DFT results

Task: estimate the DFT-PBEsol result for rhombohedral Ba4As2HBr (space group R-3m) (+3% equibiaxial strain in (0001), other strain components zero) (remark: doubtful).
Answer: mean high-frequency relative permittivity 6.816 and zero-frequency electronic refractive index (directional average) 2.611

Q: What does BEEF-vdW give for orthorhombic Ga4SrBaS4Se4 (space group C222) (at p = 4 GPa)?
A: The volume per atom is 25 A^3/atom.

Q: What does HSEsol give for hexagonal Al3Au2Y (space group P6/mmm)?
A: The density of states within about 0.2 eV of the Fermi energy is 0.226 states/eV per atom.

Task: estimate the DFT-PBEsol result for monoclinic Li2KCs3P2 (space group Pm).
Answer: conduction-band effective mass 0.23 m_e